Simulation summary

| crystal | space group | method | remark | net magnetic moment [μB per atom] |
|---|---|---|---|---|
| RhZn intermetallic | Pm$\bar{3}$m, no. 221 | MS2 | - | 0.0 |
| GeI$_{2}$ | R$\bar{3}$m, no. 166 | r2SCAN+rVV10 | - | 0.0 |
| tin tungsten oxide (Sn$_{3}$WO$_{6}$) | C2/c, no. 15 | r2SCAN+U | - | 0.0 |
| thallium iron molybdenum oxide (TlFeMo$_{2}$O$_{8}$) | Pnma, no. 62 | r2SCAN+U+rVV10 | - | 0.0 |
| forsterite (Mg2SiO4) | Pnma | HSE06 hybrid DFT | - | 0.0 |
| Mn$_{2}$Na$_{4}$O$_{10}$Si$_{3}$ | C2/c, no. 15 | r2SCAN+U | the magnetic order is undecided | 0.5 |
| InGa5N6 | P3m1 | r2SCAN meta-GGA | - | 0.0 |
| ScSe3 | Cmcm | optB86b-vdW | - | 0.0 |
| GeN$_{2}$Y$_{3}$ | C2/m, no. 12 | r2SCAN meta-GGA | - | 0.0 |
| calcium zirconium nitride (CaZrN$_{2}$) | I4$_{1}$/amd, no. 141 | r2SCAN meta-GGA | - | 0.0 |
| strontium oxide (SrO$_{2}$) | I4/mmm, no. 139 | HSE06 hybrid DFT | - | 0.0 |
| AsLa$_{4}$Te$_{7}$ | P$\bar{4}$m2, no. 115 | r2SCAN+rVV10 | - | 0.0 |
| IrSiTe | Pbca, no. 61 | r2SCAN meta-GGA | - | 0.0 |
| Mg8Se7S | F-43m | r2SCAN meta-GGA | - | 0.0 |
| NO3Br | P212121 | r2SCAN+rVV10 | - | 0.0 |
| mercury zinc tin arsenide (HgZn$_{7}$Sn$_{8}$As$_{16}$) | I$\bar{4}$, no. 82 | HSEsol | - | 0.0 |
| TaGa intermetallic | Cmcm, no. 63 | r2SCAN meta-GGA | - | 0.0 |
| Pd$_{3}$Pt$_{4}$Zn intermetallic | C2/m, no. 12 | r2SCAN meta-GGA | - | 0.0 |
| NaNbO$_{6}$SnSr | P2$_{1}$, no. 4 | r2SCAN+rVV10 | - | 0.0 |
| niobium vanadium selenide (Nb$_{2}$VSe$_{4}$) | C2/m, no. 12 | r2SCAN+rVV10 | - | 0.0 |
| strontium cerium manganese oxide (Sr$_{2}$CeMnO$_{6}$) | P2$_{1}$/c, no. 14 | r2SCAN meta-GGA | - | 0.0 |
| magnesium zinc telluride (MgZn$_{3}$Te$_{4}$) | P$\bar{4}$m2, no. 115 | r2SCAN+rVV10 | - | 0.0 |
| copper platinum selenide (CuPt$_{15}$Se$_{16}$) | Fmmm, no. 69 | r2SCAN meta-GGA | - | 0.0 |
| TcCuAl$_{2}$ intermetallic | P4/mmm, no. 123 | r2SCAN meta-GGA | - | 0.0 |